Calculated properties

According to B3LYP-D4/C-PCM with 12 explicit outer waters, aqueous [Ga(C3H4N2)2(OH)(H2O)3]²⁺ (octahedral, singlet, ligand bound by 2 ring N, protonated at ring N ×2; ligand, in any protonation state: imidazole) has an average distance between Ga and the coordinating ring N of the ligand of 2.042 Å, a mean Ga–O(hydroxido) bond length of 1.939 Å, an average Ga–OH₂ bond length of 2.053 Å, a count of donated hydrogen bonds to outer-sphere water of 8 and a number of hydrogen bonds donated to the solute by outer-shell water molecules of 2.